First-principles data

Si4C3Ge [I-42m] (+0.5% uniaxial strain along [110]) was studied in vdW-DF3-opt2, where its volume per atom equals 13 Å3/atom.
Y4FeRuNi2 [I4/mmm] (-1.5% biaxial strain in the (110) plane) was studied in PET-OMat-S (machine-learned potential), where its volume per atom equals 19 Å3/atom.
Within r2SCAN, Au2Ag [Immm] is found to have a speed of sound (shear waves, polycrystal) of 1.294 km s⁻¹ and a Debye temperature from elastic wave velocities of 168.4 K.
Cs2CoS2F [P-3m1] was studied in HSE06, where its volume per atom equals 22 Å3/atom.
Within HSE03, ordered Sn0.5Si0.5P [I-42d] is found to have a density of electronic states g(E) within roughly 0.2 eV on either side of the Fermi level of 0.057 states/eV per atom.
Within HSE06, CaAlGa3O7 [P1] (+2% uniaxial strain along [010]) is found to have a theoretical lowest direct band-gap energy E_dir of 4.750 eV, an energy relative to the unstrained structure of 1.378 meV atom⁻¹ and a uniaxial normal stress (compression negative) of 1.607 GPa.
Ba2SrMn2O8 [R-3m] was studied in PBEsol, where its B0 equals 82 GPa.
Within PBEsol, L21 TiRu2Ga is found to have a frequency of the lowest Γ-point optical mode (negative values denote imaginary frequencies) of 185.9 cm-1.